We ran harmonic transition-state theory on r2SCAN+rVV10//rev-vdW-DF2 on the reaction Al(N(CH3)2)* + H* → Al* + HN(CH3)2* on Al-terminated Al3Ti(110) (remark: the same calculation in rev-vdW-DF2 missed its lab check on barriers; the saddle is only one stage's, and another may be higher; DFT didn't follow the whole path) and found that its log10 k_b (s⁻¹ per site, unit coverages) at 300 °C is 3.3. When gaseous Ga(OMe)3 (name: trimethoxogallium) is calculated with binary-encounter-Bethe (BEB) theory on Hartree-Fock orbitals with an ωB97M-V threshold (remark: not checked against measurements), the total electron ionization cross section at 12 eV is 0.320 Å², the total electron ionization cross section at 15 eV is 1.45 Å², the total electron ionization cross section at 20 eV is 4.26 Å², the total electron ionization cross section at 30 eV is 9.11 Å², the total electron ionization cross section at 50 eV is 13.7 Å² and the total electron ionization cross section at 70 eV is 15.2 Å².